{"compound": "tetragonal BaLiN", "space_group": "P42/mmc, no. 131", "method": "r²SCAN", "density ρ [g/cc]": 4.25, "decomposition energy (negative if stable) [meV/atom]": 55, "energy of cohesion [eV per atom]": 3.29}
{"compound": "orthorhombic Cu2O3Sr", "space_group": "Cmmm, no. 65", "method": "r²SCAN+U", "density ρ [g/cc]": 5.50, "decomposition energy (negative if stable) [meV/atom]": 10}